Simulation summary

Q: What does r2SCAN give for Fe₃CoAs₈ (P2/m)?
A: The theoretical band gap is 0.00 eV.

Task: estimate the r2SCAN result for Ag2WO4 (Pnnm).
Answer: volume per atom 13.5 Å^3/atom